Computed values

clean W(110) vs. a-Si<sub>3</sub>N<sub>4</sub> bearing 4.3 NH<sub>2</sub>/nm² and 4.3 NH/nm², initial uptake of MoCl5 after the inhibitor CF3COOH (100 Pa; a full layer wherever it stays), precursor pressure of 10 Pa | transition-state theory on rev-vdW-DF2//r2SCAN+rVV10 (no better than guessing on published processes) (remark: this method missed its lab check on sticking probabilities; first steps on ideal surfaces, not a film's selectivity; one patch of a glass that a learned potential made; the limits are for a further step that takes 1 s or no time; the slab has a lower form; this approach missed its lab check on selectivity; uptake on Si3N4 is rough; uptake on W(110) is rough) | lower limit of log10 of the uptake rate on W(110) over that on Si3N4 (250 °C) 19.6 | lower limit of log10 of the uptake rate on W(110) over that on Si3N4 (400 °C) 12.6 | upper limit of log10 of the uptake rate on W(110) over that on Si3N4 (250 °C) 22.5 | upper limit of log10 of the uptake rate on W(110) over that on Si3N4 (400 °C) 18.8